Computed values

Task: estimate the a fit to the RPA's screening (on r2SCAN's bands) result for orthorhombic AlRbH2 [Cmcm].
Answer: inverse range of the screening 1.05 Å⁻¹

Task: estimate the a fit to the RPA's screening (on r2SCAN's bands) result for tetragonal Y2O2Te [I4/mmm].
Answer: inverse range of the screening 1.32 Å⁻¹

Task: estimate the a fit to the RPA's screening (on r2SCAN's bands) result for orthorhombic Ag2GeS3 [Cmc21].
Answer: inverse range of the screening 1.25 Å⁻¹

Task: estimate the a fit to the RPA's screening (on r2SCAN's bands) result for monoclinic MoAs2O7 [P21/c].
Answer: inverse range of the screening 1.32 Å⁻¹

Task: estimate the a fit to the RPA's screening (on r2SCAN's bands) result for HgGa2Se3 [P21/m].
Answer: inverse range of the screening 1.13 Å⁻¹

Task: estimate the a fit to the RPA's screening (on r2SCAN's bands) result for wurtzite GaN [P63mc].
Answer: inverse range of the screening 1.42 Å⁻¹

Q: What does a fit to the RPA's screening (on r2SCAN's bands) give for pyrochlore Sc2Si2O7 [Fd-3m]?
A: The inverse range of the screening is 1.52 Å⁻¹.

Task: estimate the a fit to the RPA's screening (on r2SCAN's bands) result for monoclinic TaLaO4.
Answer: inverse range of the screening 1.41 Å⁻¹

Q: What does a fit to the RPA's screening (on r2SCAN's bands) give for monoclinic Al2Zn5S8 [C2]?
A: The inverse range of the screening is 1.27 Å⁻¹.

Q: What does a fit to the RPA's screening (on r2SCAN's bands) give for defect chalcopyrite Ga2CdS4 [I-4]?
A: The inverse range of the screening is 1.25 Å⁻¹.

Q: What does a fit to the RPA's screening (on r2SCAN's bands) give for rhombohedral Hf7Ca2O16 [R-3]?
A: The inverse range of the screening is 1.46 Å⁻¹.

Q: What does a fit to the RPA's screening (on r2SCAN's bands) give for LaSI [Pbca]?
A: The inverse range of the screening is 1.23 Å⁻¹.

Q: What does a fit to the RPA's screening (on r2SCAN's bands) give for scheelite-type VYO4?
A: The inverse range of the screening is 1.45 Å⁻¹.

Q: What does a fit to the RPA's screening (on r2SCAN's bands) give for tetragonal AlGaBaSe4 [P4/nbm]?
A: The inverse range of the screening is 1.18 Å⁻¹.

Q: What does a fit to the RPA's screening (on r2SCAN's bands) give for Cd2SiO4 [Fddd]?
A: The inverse range of the screening is 1.42 Å⁻¹.

Q: What does a fit to the RPA's screening (on r2SCAN's bands) give for hexagonal ZnTe [P63mc]?
A: The inverse range of the screening is 1.16 Å⁻¹.

Task: estimate the a fit to the RPA's screening (on r2SCAN's bands) result for hexagonal Ta7Cu3O19 [P63/m].
Answer: inverse range of the screening 1.36 Å⁻¹

Q: What does a fit to the RPA's screening (on r2SCAN's bands) give for tetragonal BeCd4Te5 [I-4]?
A: The inverse range of the screening is 1.15 Å⁻¹.

Q: What does a fit to the RPA's screening (on r2SCAN's bands) give for trigonal Cd3PCl3 [P-3m1]?
A: The inverse range of the screening is 1.23 Å⁻¹.

Task: estimate the a fit to the RPA's screening (on r2SCAN's bands) result for tetragonal ordered AgIn0.5Al0.5Se2 [I-4].
Answer: inverse range of the screening 1.19 Å⁻¹

Q: What does a fit to the RPA's screening (on r2SCAN's bands) give for chalcopyrite MgSnAs2 [I-42d]?
A: The inverse range of the screening is 1.12 Å⁻¹.

Task: estimate the a fit to the RPA's screening (on r2SCAN's bands) result for defect chalcopyrite In2CdTe4.
Answer: inverse range of the screening 1.13 Å⁻¹

Q: What does a fit to the RPA's screening (on r2SCAN's bands) give for hexagonal ordered In0.5Ga0.5Te0.5Se0.5 [P-6m2]?
A: The inverse range of the screening is 1.15 Å⁻¹.

Task: estimate the a fit to the RPA's screening (on r2SCAN's bands) result for AgAuSc2O4 [P-3m1].
Answer: inverse range of the screening 1.38 Å⁻¹

Task: estimate the a fit to the RPA's screening (on r2SCAN's bands) result for monoclinic ordered AgGaSe1.5S0.5 [C2].
Answer: inverse range of the screening 1.23 Å⁻¹

Q: What does a fit to the RPA's screening (on r2SCAN's bands) give for CuGa5Se8 [P-42m]?
A: The inverse range of the screening is 1.22 Å⁻¹.

Task: estimate the a fit to the RPA's screening (on r2SCAN's bands) result for Ag2HgGeTe2S2 [C2].
Answer: inverse range of the screening 1.19 Å⁻¹

Q: What does a fit to the RPA's screening (on r2SCAN's bands) give for monoclinic HgMg2Se3 [Cc]?
A: The inverse range of the screening is 1.15 Å⁻¹.

Q: What does a fit to the RPA's screening (on r2SCAN's bands) give for rhombohedral GaScZnO4 [R3m]?
A: The inverse range of the screening is 1.45 Å⁻¹.

Task: estimate the a fit to the RPA's screening (on r2SCAN's bands) result for orthorhombic Zn2BaO3 [Immm].
Answer: inverse range of the screening 1.43 Å⁻¹

Q: What does a fit to the RPA's screening (on r2SCAN's bands) give for triclinic MgBa7As16S32 [P1]?
A: The inverse range of the screening is 1.21 Å⁻¹.

Q: What does a fit to the RPA's screening (on r2SCAN's bands) give for monoclinic Be2MgSe3 [Cc]?
A: The inverse range of the screening is 1.22 Å⁻¹.